Simulation summary

## monoclinic HfO2 [P2_1/c], Ta-on-Hf substitution, spin state with total moment 1 μB for defect charge 0 and 2 μB for defect charge -1
HSE06 results
remark: such values missed their lab check
relaxation energy (charge 0, from the geometry of charge -1): 0.84 eV
Huang Rhys factor (charge 0, from the geometry of charge -1): 16
effective phonon energy (charge 0, along the 0/-1 configuration coordinate): 45 meV
relaxation energy (charge -1, from the geometry of charge 0): 0.74 eV
Huang Rhys factor (charge -1, from the geometry of charge 0): 14
effective phonon energy (charge -1, along the 0/-1 configuration coordinate): 42 meV

## gas-phase dissociative electron attachment e⁻ + AlMe2F → AlMeF + CH3⁻
ωB97M-V//ωB97X-D3(BJ) results
remark: not checked against measurements
thermochemical threshold energy at 0 K: 3.60 eV

## α-cristobalite SiO2(101) with 4.9 single silanols per nm², C atom (in C6H14O3V; bonded to H, O and 2 C; one of 2 alike) of the adsorbed product of the step O-H* + VO(OiPr)3 → O-VO(OiPr)2* + iPrOH, coverage 0.61 per nm²
PBEsol ΔSCF on r2SCAN+rVV10 geometries results
remark: not checked against measurements; the product may have lower forms
core-level C 1s binding-energy shift (relative to C bonded to H, O and 2 C in gaseous VO(OiPr)3): 0.19 eV

## 3C-SiC, Sn-on-Si substitution, charge state q = 0
PBEsol (partly with r2SCAN force constants) + T-matrix results
remark: not checked against measurements; from a small supercell, whose images affect the defect strongly
resonant phonon-scattering frequency: 4.4 THz

## gas-phase ion-pair formation e⁻ + ZrEtCl → ZrEt⁺ (rearranged) + Cl⁻ + e⁻
r2SCAN-D4//ωB97X-D3(BJ) results
remark: not checked against measurements; a ground state's spin is unsure
thermochemical threshold energy at 0 K: 7.61 eV

## bare CoSi2(111) slab whose topmost trilayer is Si–Co–Si, C atom (bonded to 2 H, N and C; one of 4 alike) of intact adsorbed SiH2(NEt2)2, areal coverage of 0.91 per square nanometer
PBEsol ΔSCF on r2SCAN+rVV10 geometries results
remark: not checked against measurements; partly dissociated, with a bond stretched by over 18%; at best metastable, as a reacted form is lower
core-level C 1s binding-energy shift (relative to C bonded to 2 H, N and C in gaseous SiH2(NEt2)2, after adding the adsorbate-free surface's work function): -0.58 eV

## amorphous In-Ga-Zn oxide (In:Ga:Zn = 2:2:1), O atom (bonded to 1 Ga and 2 Zn at 1.86 to 2.02 Å), defect-free, quenched sample 8
r2SCAN results
remark: such values missed their lab check; a learned potential made the glass
quadrupole coupling C_Q of ¹⁷O: -2.60 MHz
field-gradient asymmetry η: 0.48

## anosovite-type Ta3N5, S-on-N substitution, occupying 8f with 3 Ta neighbours averaging 2.01 Å, pure elements as chemical-potential references
HSE06 results
remark: not checked against measurements
formation energy with Fermi level in mid gap: 0.46 eV
most stable charge with Fermi level in mid gap: 1 e
formation energy with Fermi level at valence band top (charge +1): -0.67 eV

## β-Si3N4, interstitial C atom, spin magnetic moments of 1 and 0 μB in charge states -1 and -2, respectively, metastable in charge state -2
HISS results
remark: one vibration describes it poorly; such values missed their lab check
Huang Rhys factor (charge -1, from the geometry of charge -2): 40
effective phonon energy (charge -1, along the -1/-2 configuration coordinate): 42 meV
Huang Rhys factor (charge -2, from the geometry of charge -1): 31
effective phonon energy (charge -2, along the -1/-2 configuration coordinate): 30 meV
emission width at 0 K (electron capture at charge -1): 0.44 eV
emission width at 0 K (hole capture at charge -2): 0.56 eV

## the aqueous cleavage of the B-O bond of BF2-OSi(OH)3 (a cluster model of borosilicate glass) by water (helped by H3PO4), 3 further explicit waters, etchant at 1 mol/L, associative path
ωB97M-V/C-PCM//B3LYP-D4 results
remark: this method missed its lab check
Gibbs energy of the reactant complex relative to the separated reactants (25 °C): 13.9 kJ/mol
Gibbs energy of the first intermediate relative to the separated reactants (adduct, 25 °C): -6.2 kJ/mol
Gibbs energy of the second intermediate relative to the separated reactants (adduct, 25 °C): -6.3 kJ/mol
Gibbs energy of the third transition state relative to the separated reactants (B-O breaks, 25 °C): 13.3 kJ/mol
Gibbs energy of the product complex relative to the separated reactants (25 °C): -15.1 kJ/mol

## MgO [Fm-3m], Sn on Mg's site, charge +2, no free-carrier scattering
HSE06 (partly with r2SCAN force constants) + T-matrix and Boltzmann transport results
remark: the same calculation in r2SCAN missed its lab check on dopants that give free carriers; the defect's scattering is probably a little low
threshold defect concentration (lowering the lattice thermal conductivity at 300 K by 10%): 2.2e+19 cm⁻³
threshold defect concentration (lowering the lattice thermal conductivity at 300 K by 50%): 3.2e+20 cm⁻³

## the reaction MoONCl3* + H* → MoONCl2* + HCl* on Mo/N-terminated β-Mo2N(001)
harmonic transition-state theory on rev-vdW-DF2 results
remark: this method missed its lab check on barriers; the saddle is mainly another motion than the bond's breaking
log10 of the forward rate constant in s⁻¹ (200 °C, per site at unit coverages): -9.9
log10 of the forward rate constant in s⁻¹ (300 °C, per site at unit coverages): -5.6
log10 of the forward rate constant in s⁻¹ (400 °C, per site at unit coverages): -2.6
log10 of the backward rate constant in s⁻¹ (300 °C, per site at unit coverages): -1.3

## the gas-phase reaction Rh(EtCp)(CO)2 → Rh(CO)2 + EtCp
a collision-limit estimate on CCSD(T)//PBE0-D3(BJ) results
remark: not checked against measurements
log10 of an upper bound on the high-pressure rate constant in s⁻¹ (200 °C): -22.8
log10 of an upper bound on the high-pressure rate constant in s⁻¹ (300 °C): -15.2
log10 of an upper bound on the high-pressure rate constant in s⁻¹ (400 °C): -9.8

## bare ruthenium(0001), reaction [C2H2N3]H* + Ru(EtCp)2 → [C2H2N3]Ru(EtCp)* + EtCpH (Ru(EtCp)2 = bis(ethylcyclopentadienyl)ruthenium) at a full inhibitor layer of 1,2,4-triazole (bound by triazole → C2H3N3*; 3.8 per nm²), less one molecule per cell,, 1.57 nm² supercell, gas pressure 10 Pa
transition-state theory on rev-vdW-DF2//r2SCAN+rVV10 results
remark: not checked against measurements; an unconfirmed saddle; the separated products may be too high; with estimated vibrations
log10 of the net rate per site in s⁻¹, ignoring competing reactions (150 °C): -18.1
log10 of the net rate per site in s⁻¹, ignoring competing reactions (250 °C): -15.0
log10 of the net rate per site in s⁻¹, ignoring competing reactions (350 °C): -12.8

## the reactant complex of the gas-phase abstraction MoO2I2 + CH3 → MoO2I + CH3I, doublet
r2SCAN-D4//ωB97X-D3(BJ) results
remark: not checked against measurements
enthalpy at 298 K relative to the separated reactants: 17.0 kJ/mol

## α-GeSe [Pnma], Ti on Ge's site
r2SCAN+rVV10 results
distance from the Ti atom to its nearest neighbour, Se (charge +2): 2.38 Å
displacement of the Ti atom from the lattice site (charge +2): 0.73 Å
distance from the Ti atom to its nearest neighbour, Se (charge +1): 2.54 Å
displacement of the Ti atom from the lattice site (charge +1): 0.49 Å
distance from the Ti atom to its nearest neighbour, Se (charge 0): 2.62 Å
displacement of the Ti atom from the lattice site (charge 0): 0.63 Å

## SiF2I(a) → SiFI(a) + F(a) on the Si-terminated (10-12) face of TaSi2
RPBE//rev-vdW-DF2 results
remark: not checked against measurements
reaction energy (each species adsorbed separately): 0.39 eV

## amorphous organosilicate dielectric (SiCOH) containing one -CH3 group per silicon atom (simulated as Si22C22O33H66), one Xe atom, lowest-energy site in one cell, centered 2.68 Å from the nearest atom of the pristine glass, shortest contact Xe–H 3.07 Å
rev-vdW-DF2 on r2SCAN+rVV10 geometries results
remark: not checked against measurements; the glass is a bond-switching model
solution energy (from the free gas, negative if bound): -0.28 eV

## CH3O(a) → CH3(a) + O(a) on the Al-terminated (110) face of Al3Ti
r2SCAN+rVV10//rev-vdW-DF2 results
remark: the same calculation in rev-vdW-DF2 missed its lab check; may include the slab's own magnetism
activation barrier from the adsorbed reactant: 0.92 eV

## Cl⁻ + HfClI dissociation channel of isolated HfCl2I⁻
ωB97M-V//ωB97X-D3(BJ) results
remark: not checked against measurements; spin-contaminated
dissociation energy at 0 K: 2.86 eV

## hydrolytic breaking of the Si-Si bond by aqueous acid (H3O⁺) in silicon modeled as the cluster Si(SiH3)F2-SiH3, with 3 extra water molecules treated explicitly, 1 mol L⁻¹ etchant, direct pathway involving no adduct
ωB97M-V/C-PCM//B3LYP-D4 results
remark: this method missed its lab check; probably too high, as the hydronium must stay beside the bond
Gibbs energy of the reactant complex relative to the separated reactants (25 °C): 43.6 kJ/mol
Gibbs energy of the transition state relative to the separated reactants (Si-O forms, Si-Si breaks and H transfer, 25 °C): 174.9 kJ/mol
Gibbs energy of the product complex relative to the separated reactants (25 °C): -66.8 kJ/mol

## first intermediate in the aqueous cleavage of the Si-C bond of SiF3-CH3 (a cluster model of a low-k organosilicate) by water, 2 further explicit waters, in pure water, associative path; at this point: adduct
B3LYP-D4/C-PCM results
Si-C distance (bond to the leaving group): 1.852 Å
Si-O distance (new bond): 1.937 Å
angle between the new bond and the bond to the leaving group: 92 degrees

## gaseous CH3CH2CHC(O)OH
ωB97M-V//ωB97X-D3(BJ) results
remark: not checked against measurements
adiabatic ionization energy (the cation is rearranged): 6.62 eV

## isolated neutral Hf–Ir atom pair, state: lowest found, energy reference: free atoms
scalar-relativistic Hartree-Fock results
remark: not checked against measurements; lacks spin-orbit coupling, which matters here
interaction energy (1.8 Å apart): 2.918 eV
interaction energy (2 Å apart): 0.173 eV

## NH2NH adsorbed on Mo(110) precovered with 10.7 O per nm², 1.12 nm² cell
rev-vdW-DF2 results
remark: this method missed its lab check on clean surfaces; the layer has a lower arrangement that the search missed
formation energy (against NH3(g) and H2(g)): -0.37 eV
change in adsorption energy from the clean surface (positive if weaker): 0.01 eV

## 2H-MoS2 [P6_3/mmc], Ti-on-Mo substitution, dopant-favourable growth limit, (Δμ_Ti, Δμ_Mo) = (-3.15, -1.56) eV with respect to the elements
r2SCAN+rVV10 with HSE06 band edges results
remark: not converged with the cell's size; not checked against measurements
formation energy with Fermi level at valence band top (charge 0): 1.03 eV

## reaction Al(N(CH3)2)(Me-amd)* → Al(N(CH3)2)* + Me-amd* on Al-terminated RuAl(100), Me-amd: N,N'-dimethylacetamidinate
r2SCAN+rVV10//rev-vdW-DF2 results
remark: this method puts whole depositions too far uphill
reaction energy (each species adsorbed separately): 0.04 eV

## an interstitial N2 molecule in amorphous In-Ga-Zn oxide (In:Ga:Zn = 1:2:1), at a site beside a void where it rests at charge 0 as an N2 molecule, with N bonded to no metal, and N bonded to no metal, Fermi level at the conduction band minimum, against N2 gas
DD-PBE0 results
remark: a learned potential made the glass; not checked against measurements; without dispersion; one site in one model
formation energy (charge 0): 0.82 eV

## Si(111), with one H on each top Si atom, ordered monolayer of the alkene C4H8 (Si-H* + R-CH=CH2 → Si-CH2CH2R*, R = ethyl)
rev-vdW-DF2 results
remark: this kind of calculation missed its lab check
packing density with the lowest energy per molecule (out of 3.13, 3.91 and 5.21): 3.91 molecules/nm²

## Ir [Fm-3m], N trapped at a vacancy, N next to 3 Ir, including the vacancy's formation, N taken from NH3 with release of H2
RPBE on rescaled r2SCAN geometries results
remark: not checked against measurements
solution energy (without zero-point energy): 4.67 eV
solution energy (with zero-point energy from r2SCAN): 4.26 eV

## hydrogenated amorphous carbon (a-C:H) with 36% H (modelled as C96H54), reaction C=C + H2O → C(OH)-CH of one molecule with one C=C bond, at one 1.34 Å bond picked as typical, with the attacked C bonded to 1 H and 2 C, and the double bond's other C to 3 C at angles of 117° and 126° to the bond
rev-vdW-DF2 on r2SCAN+rVV10 geometries results
remark: barely checked against measurements; the glass is a bond-switching model; probably about 0.2 eV too low, to judge by coupled cluster on molecules
transition-state energy (relative to the free gas and the empty glass): 2.56 eV
activation barrier (from the molecule's lowest state beside the bond): 2.14 eV

## gas-phase reaction SiHCl3 → SiHCl2 + Cl
a collision-limit estimate on r2SCAN-D4//PBE0-D3(BJ) results
remark: not checked against measurements
log10 of an upper bound on the high-pressure rate constant in s⁻¹ (200 °C): -32.0
log10 of an upper bound on the high-pressure rate constant in s⁻¹ (300 °C): -23.3
log10 of an upper bound on the high-pressure rate constant in s⁻¹ (400 °C): -17.3